{"compound": "Sc2InN3", "space_group": "#164", "method": "SCAN", "remark": "doubtful: it includes the strain energy of another functional's geometry", "formation energy per atom [eV per atom]": -1.4}
{"compound": "TiTaC2", "space_group": "#123", "method": "MACE-MPA-0 (machine-learned potential)", "formation energy per atom [eV per atom]": -0.8}